DFT results

monoclinic ordered In0.5Ga0.5N in Cm, neutral N self-interstitial, relative to the pure elements, supercell of 36 atoms
functional: GGA-PBEsol
formation energy E_f: 3.2 eV

zincblende gallium arsenide, neutral Ga vacancy defect, As-rich limit, 32-atom supercell
functional: PET-OMat-S (machine-learned potential)
formation energy E_f: 2.3 eV

Cu2AlGaS4 in P-3m1, neutral Al vacancy, 32-atom cell, from the pure elements
functional: AM05
remark: doubtful: it includes the strain energy of another functional's geometry
formation energy E_f: 5.2 eV

monoclinic ordered Sn0.2Ge0.8Se0.2Te0.8 in Cm, neutral Te-on-Ge antisite (site 3 of 4), relative to the pure elements, supercell of 30 atoms
functional: r2SCAN+rVV10
remark: doubtful
formation energy E_f: 1.2 eV